Calculated properties

optB88-vdW run on orthorhombic Mg3Pd2Au4Zn3 (Imm2) (remark: doubtful: it includes the strain energy of another functional's geometry) finished: enthalpy of mixing ΔH_mix from the I4/mmm end members MgPd2Zn and MgAu2Zn = 3.755 meV/atom